## Sc$_{5}$GaN$_{6}$ in No. 47, neutral Sc vacancy (site 1 of 3), 48-site supercell, all Δμ = 0 relative to the elemental phases
r2SCAN+D3(BJ)-ATM results
formation energy: 9.9 eV

## FePd$_{2}$Pt$_{2}$ in No. 8
DFT-r2SCAN results
computed band gap: 0.0 eV

## Sc$_{4}$O$_{5}$ in No. 87, neutral H interstitial defect, supercell of 36 atoms, under scandium-rich conditions
DFT-r2SCAN results
formation energy: 0.9 eV

## HfV$_{2}$B$_{6}$ in No. 191
mBEEF results
remark: doubtful: it includes the strain energy of another functional's geometry
formation energy: -0.8 eV per atom

## Y$_{2}$GaSi$_{2}$ in No. 71
DFT-HSE06 results
computed band gap: 0.0 eV

## Au$_{2}$Cu in No. 62
optPBE-vdW results
remark: doubtful: it includes the strain energy of another functional's geometry
formation energy: 0.0 eV per atom

## IrInO$_{4}$ in No. 14
DFT-PBEsol results
density of states within about 0.4 eV of the Fermi level: 0.540 states/eV per atom

## ZrSe$_{2}$I$_{2}$ in No. 12, ultrathin sheet, 4L
SCAN+rVV10 results
electron affinity: 4.5 eV

## PtPd6Ag in P4/mmm, Ni substituting for Pt, 1 in 4
DFT-r2SCAN results
remark: doubtful: the cells may be in different spin or electronic states, so their differences needn't come from the stated change
substitution energy: -0.1 eV

## Li$_{4}$LaSb$_{3}$O$_{8}$ in No. 107
DFT-HSE06 results
formation energy: -1.8 eV per atom

## Al4C2SSe in I-4, Cl substituting for Se, 1 in 8
r2SCAN+rVV10 results
substitution energy: 0.8 eV

## Ta$_{2}$Nb$_{4}$Si$_{5}$ in No. 15, neutral Si vacancy (next to 5 Nb, 3 Si and 2 Ta), periodic cell with 44 atoms
DFT-HSE06 results
density of states within about 0.4 eV of the Fermi level: 0.379 states/eV per atom